At the RPBE ΔSCF on r²SCAN+rVV10 geometries level, a C atom (in C2H5; bonded to 3 H and C, and to Mo of the surface) of reacted AlEt3 (split into C4H10Al (on Mo) and C2H5 (on Mo)) on bare Mo(110) surface (areal coverage of 0.89 per square nanometer) (remark: not checked against measurements; other products may be lower) shows a core-level C 1s binding-energy shift (relative to C bonded to 3 H and C in gaseous AlEt3, after adding the adsorbate-free surface's work function) of -0.60 eV. According to r²SCAN+rVV10, a Cl atom (bonded to B, and to Ru of the surface; one of 2 alike) of intact adsorbed BCl3 on bare RuAl(110) (coverage 1.00 per nm²) (remark: at best metastable, as a reacted form is lower) has a r(Cl-B) of 1.75 Å, a Cl–Ru bond length to the surface of 2.55 Å and a z − z(top heavy atom of the adsorbate-free surface) of 2.6 Å. At the HSE level, an N dangling bond (backed by two Si) with Se in place of the N near the interface of Si4O5N2 on Si(001) (4.5 Å into the a-Si<sub>4</sub>O<sub>5</sub>N<sub>2</sub> from interface 2) (remark: one site in one model; shallow levels aren't counted) shows a stable charge state throughout the Si band gap of 0.00 e. According to r²SCAN, near-interface regular Al–O bond, a-ZrO<sub>2</sub> on a-Al<sub>2</sub>O<sub>3</sub> (1.0 Å into the amorphous Al2O3 from interface 1, total charge 0, reaction: Al-O + H2 → Al-H + H-O) (remark: one path at one site in one model; not checked against measurements) has a ΔE‡ (forward) of 0.32 eV, a reverse activation energy of 0.27 eV and an E<sub>FS</sub> − E<sub>IS</sub> of 0.05 eV. At the PBEsol ΔSCF on r²SCAN geometries level, N on O's site in rhombohedral LaAlO3 (space group R-3c) (charge +3, atom: O with 1 N at 1.51 Å, 1 Al at 1.96 Å and 3 La at 2.47 to 2.85 Å, 1.5 Å from the defect) (remark: such values missed their lab check) shows a ΔBE(O 1s) vs. defect-free bulk of 2.52 eV. At the LDA on r²SCAN+rVV10 geometries level, an unsupported 6-cation-layer HfO<sub>2</sub> (001) slab cleaved from the monoclinic P21/c phase (HF uptake: 2 per 26 Å² per face) (remark: not checked against measurements) shows a surface energy per unit area (mean of both faces, relative to the crystal and free HF at 0 K) of -0.91 J/m2, an energy above the monoclinic bulk (space group P21/c), with HF referenced to the free molecule at 0 K of -250.1 meV per cation and a reaction energy per HF taken up by the bare film (negative if exothermic) of -2.386 eV. At the transition-state theory on r²SCAN+rVV10 level, aniline adsorbed on TiN(111) slab with F adatoms filling all the positions that would continue the N sublattice (cell footprint 0.93 nm²) (remark: not checked against measurements) shows an Arrhenius desorption activation energy of the intact molecule at 250 °C of 0.46 eV, a log10 of the prefactor of molecular desorption in s⁻¹ at 250 °C of 16.6, a decadic logarithm of the molecular desorption rate constant in s⁻¹ at 150 °C of 11.1, a decadic logarithm of the molecular desorption rate constant in s⁻¹ at 250 °C of 12.2 and a decadic logarithm of the molecular desorption rate constant in s⁻¹ at 350 °C of 12.9. At the non-spin-polarized r²SCAN+rVV10//rev-vdW-DF2 in VASP level, HCHO* → CH<sub>2</sub>* + O* on the (110) surface of Mo<sub>5</sub>Si<sub>3</sub> (remark: the same calculation in rev-vdW-DF2 missed its lab check; these minima needn't be the lowest) shows an E<sub>TS</sub> − E<sub>min</sub>, with min the local minimum just before the transition state of 1.166 eV and an E<sub>TS</sub> − E(local minimum just after the TS) of 2.099 eV. At the r²SCAN+rVV10 level, anatase TiO<sub>2</sub> co-doped with 1 Mg substituting for Ti and 2 interstitial H per 16 formula units (stress-free P1 structure, lowest-energy arrangement identified, parent anatase axes, a ≤ b) (remark: not checked against measurements; includes local shifts around the defects) shows a mean Ti polar displacement along the a axis of 0.018 Å, an average b-axis polar displacement of titanium atoms of 0.002 Å, a site-averaged Ti polar displacement δ<sub>c</sub> of 0.001 Å and an ionic polarization calculated from formal charges of 2.3 μC/cm2. According to PBEsol ΔSCF on r²SCAN+rVV10 geometries, an Al atom (in C2H6Al; bonded to 2 C, and to 2 O of the surface) of the adsorbed product of the step O-H* + AlMe3 → O-AlMe2* + CH4 on surface-hydroxylated (0001) α-Al<sub>2</sub>O<sub>3</sub> (areal density of bridging OH = 15.3 nm⁻²) (areal coverage of 0.73 per square nanometer) (remark: its lab check passed, but had no case like this; the product may have lower forms) has a binding energy offset of the aluminum 2p3/2 photoemission peak from the substrate's own peak of -0.54 eV. At the LAK on r²SCAN geometries level, an O atom (bonded to 3 Ga; 3.93 Å from the defect) at interstitial H (charge +1; as a hydroxyl; nearest metals Ga at 2.3 Å, Ga at 2.5 Å, In at 3.2 Å, Ga at 3.4 Å and In at 3.5 Å) in amorphous InGaZnO4 (cooled at 270 K/ps) (remark: such values missed their lab check; a learned potential made the glass; includes a lasting rearrangement of the glass) shows a ¹⁷O quadrupole coupling C_Q (eQV_zz/h) of 5.97 MHz. At the r²SCAN+rVV10 level, the reaction Si-O + H2O → Si-OH + H-O of one molecule with one Si-O bond in Na<sub>2</sub>Si<sub>2</sub>O<sub>5</sub> (amorphous) (at one 1.58 Å bond picked as typical, with the attacked Si bonded to 4 O, and the leaving O to 1 Si and 3 Na at angles of 92°, 108° and 132° to the bond, in the product) (remark: a learned potential made the glass; other bonds change too; the attacked bond doesn't fully break) shows an attacked-Si Bader charge of 3.25 e, a net Bader charge on the departing O of -1.46 e, a net Bader charge on the reacting molecule's O of -1.46 e and a q<sub>Bader</sub>(transferred H) of 0.62 e. At the PBE0-D3(BJ) on r²SCAN+rVV10 geometries level, the reaction B-O + HF → B-F + H-O of one molecule with one B-O bond in borophosphosilicate glass (BPSG) with 3 B and 2 P atoms per 14 Si atoms (Si<sub>28</sub>B<sub>6</sub>P<sub>4</sub>O<sub>75</sub> cell) (for cleavage of one 1.35 Å bond chosen for its low final-state energy, with attack on B bound to 3 O and the leaving O bridging 1 B and 1 Si at 134°) (remark: the glass is a bond-switching model; the attacked bond doesn't fully break) shows a computed band gap E<sub>g</sub> at Γ for the transition structure of 7.82 eV and a computed HOMO–LUMO gap of the product cell at Γ of 7.82 eV. At the r²SCAN level, a free-standing 0.78 nm diameter [110] nanowire of RuSi (space group Pm-3m) (16 atoms per repeat, as Ru8Si8) (remark: magnetic here, unlike the bulk, perhaps spuriously) shows a largest local magnetic moment on any atom of 0.38 Bohr magnetons, a lowest site magnetic moment (largest moment taken as positive) of -0.04 Bohr magnetons and a summed site magnetic moments Σm_i per 16-atom cell of 1.92 Bohr magnetons. At the PBEsol ΔSCF on r²SCAN+rVV10 geometries level, a surface Cu atom (bonded to 9 Cu, and to C of the adsorbate; level with the adsorbate-free surface's top heavy atom; one of 3 alike) beside reacted W(CO)6 (split into C5O5W (on Cu) and CO (on Cu)) on bare Cu(111) (coverage 1.14 per nm²) (remark: its lab check passed, but had no case like this; other products may be lower) shows a Cu 2p3/2 binding energy (referenced to the Fermi level, calibrated to one measured line) of 933.01 eV and a binding energy offset of the copper 2p3/2 photoemission peak from the substrate's own peak of 0.20 eV. According to transition-state theory on rev-vdW-DF2//r²SCAN+rVV10, the reaction Ru(PhEt)(Et-chd) → Ru(PhEt)* + Et-chd (Ru(PhEt)(Et-chd) = (1-ethyl-1,4-cyclohexadiene)(ethylbenzene)ruthenium) at a full inhibitor layer of (dimethylamino)trimethylsilane (bound by SiMe3(NMe2) + H* → SiC3H9* + C2H7N; 2.8 per nm²), less one molecule per cell, on a-SiO<sub>2</sub> slab with 4.1 surface OH per nm² (1.45 nm² surface unit cell, gas-phase pressure of 10 Pa) (remark: not checked against measurements; from a constrained structure, not a true saddle; one patch of a glass that a learned potential made; the constraint may raise the top; the slab has a lower form; the top is only rough; with estimated vibrations) has a log10 k<sub>fwd</sub> (k<sub>fwd</sub> in s⁻¹, adsorbed reactant) at 250 °C of -18.5. At the LAK on r²SCAN geometries level, F-43m SiGe containing 7.3×10²⁰ cm⁻³ of Bi_Ge defects (3.12% of Ge sites) (long-range-ordered alloy, regularly spaced neutral dopants, constrained to the pristine r2SCAN cell, no SO coupling) (remark: not checked against measurements) shows a number of free electrons per dopant atom of 1. At the r²SCAN level, a Zn atom (bonded to 4 O; 3.14 Å from the defect) at an O vacancy (charge 0; the missing O was bonded to 2 Ga and 1 Zn; nearest metals Ga at 1.3 Å, Ga at 1.7 Å, Zn at 2.3 Å, Ga at 3.1 Å and Zn at 3.1 Å) in a-In–Ga–Zn–O with cation ratio In:Ga:Zn = 1:3:6 (remark: such values missed their lab check; a learned potential made the glass) shows a ⁶⁷Zn quadrupole coupling constant (C_Q) of -22.4 MHz and an EFG asymmetry parameter η of 0.32. According to r²SCAN+rVV10, the reaction Cl(surface) + HF(g) → F(surface) + HCl(g) on Si(100)-(2×1):Cl (one Cl on each dimer atom) with 5.1 Cl per nm² replaced by F (simulation cell with a 1.18 nm² cross-section parallel to the surface) (remark: this method missed its lab check on metals) has a coverage-averaged reaction energy, 0 → this coverage of -0.17 eV and an incremental reaction energy, averaged from 3.4 per nm² up to this coverage of -0.16 eV. According to PBEsol ΔSCF on r²SCAN+rVV10 geometries, an O atom (bonded to Mo, and to Ti of the surface) of intact adsorbed MoO2Cl2 on bare anatase TiO2(101) (coverage 0.86 per nm²) (remark: its lab check passed, but had no case like this; partly dissociated, with a bond stretched by over 18%) has an O 1s core ionization energy (relative to the vacuum level of the surface with no adsorbate, calibrated using one experimental peak) of 536.35 eV and a binding energy offset of the oxygen 1s photoemission peak from the substrate's own peak of 0.68 eV. According to rev-vdW-DF2, the CH<sub>2</sub>C(C)C(C)CH<sub>2</sub>/Ru(0001) adsorption system has a shortest C-Ru distance (adsorbate C, surface Ru) of 1.99 Å and a longest intra-adsorbate C-C bond length of 1.50 Å. According to HSE06 on r²SCAN geometries, an O atom (bonded to 2 Ga and 1 Zn at 1.87 to 2.01 Å) in a-In–Ga–Zn–O with cation ratio In:Ga:Zn = 1:2:1 (pristine, quenched model 1) (remark: such values missed their lab check; a learned potential made the glass) has a ¹⁷O quadrupole coupling C_Q (eQV_zz/h) of 4.43 MHz. According to HSE06 on r²SCAN geometries, an O atom (bonded to 2 In and 1 Ga; 3.49 Å from the defect) at interstitial H (charge +1; as a hydroxyl; nearest metals In at 2.7 Å, In at 2.7 Å, In at 2.8 Å, In at 2.8 Å and In at 2.9 Å) in a-In–Ga–Zn–O with cation ratio In:Ga:Zn = 10:1:1 (remark: such values missed their lab check; a learned potential made the glass) has a ¹⁷O quadrupole coupling C_Q (eQV_zz/h) of 4.10 MHz. At the HISS level, an N dangling bond (back-bonded to two Si atoms) with added H near the Si<sub>3</sub>N<sub>4</sub>/Si(001) interface (3.4 Å into the a-Si<sub>3</sub>N<sub>4</sub> from interface 1) (remark: one site in one model; shallow levels aren't counted; a lower structure may be missing) shows a stable charge state throughout the Si band gap of 0.00 e.